crystal & space group & theory & rigidity modulus [GPa] & elastic modulus (E) [GPa] \\
\hline
tetragonal Nb$_5$Ga$_2$Si & I4/mcm & DFT (PBEsol) & 112 & 280 \\
orthorhombic LaBiO$_2$Te & Cmcm & r²SCAN+rVV10 & 40 & 102 \\
rhombohedral CaRhAl$_4$As$_2$ & R$\bar{3}$m & r2SCAN meta-GGA & 53.7 & 132 \\
tetragonal Tl$_3$InSe$_4$ & I$\bar{4}$2m & r²SCAN+rVV10 & 16 & 40 \\